Calculated properties

crystal & system & theory & remark & result \\
\hline
a-InGaZnO4 model prepared by cooling at 3 K/ps & Zn atom (bonded to 4 O and 1 H; to 4 O without the defect; 2.12 Å from the defect) at interstitial H (charge -1; as H on metal; nearest metals Zn at 1.8 Å, In at 2.0 Å, Zn at 2.1 Å, Ga at 3.1 Å and Ga at 3.4 Å) & HSE06 on r2SCAN geometries & such values missed their lab check; a learned potential made the glass; usually not the lowest form at this charge; includes a lasting rearrangement of the glass & ⁶⁷Zn quadrupole coupling C_Q (eQV_zz/h) 31.9 MHz \\
α-cristobalite SiO2(101) with 4.9 NH2/nm² & reaction N-H* + Zr(NMe2)4 → N-Zr(NMe2)3* + HNMe2 (first ligand exchange), lateral cell area of 1.63 nm² & transition-state theory on ωB97M-V//r2SCAN+rVV10 & r2SCAN+rVV10 missed its lab check on barriers; the products lie above the transition state; the surface is metastable, as it has a lower form & log10 k (s⁻¹) for barrier crossing from the adsorbed state, 100 °C 6.8; log10 k (s⁻¹) for barrier crossing from the adsorbed state, 200 °C 8.1; log10 k (s⁻¹) for barrier crossing from the adsorbed state, 300 °C 9.0; log10 k (s⁻¹) for barrier crossing from the adsorbed state, 400 °C 9.6 \\
surface-hydroxylated α-Al2O3(0001) with bridge-bonded OH at an areal density of 15.3 nm⁻² & band of the C-H stretch of CH3 bonded to O (one mode per cell) at the reacting site after the step O-H* + Hf(OMe)4 → O-Hf(OMe)3* + MeOH, A_cell = 1.4 nm² & PBEsol & the product may have lower forms & ⟨d⟩ of the stretching bonds 1.111 Å \\
aminated monoclinic HfO2(001), with 3.8 bridging NH2 and 3.8 bridging OH per nm² & surface Hf atom (bonded to 5 O and N, and to N of the adsorbate; 1.1 Å below the adsorbate-free surface's top heavy atom) beside the adsorbed product of the step N-H* + Hf(NMe2)4 → N-Hf(NMe2)3* + HNMe2, coverage 0.95 per nm² & r2SCAN on r2SCAN+rVV10 geometries & the surface is metastable, as it has a lower form; the product may have lower forms & ground-state q_Bader(Hf) 2.60 e; final-state partial charge on Hf from Bader analysis, including the charge of the core hole 2.70 e \\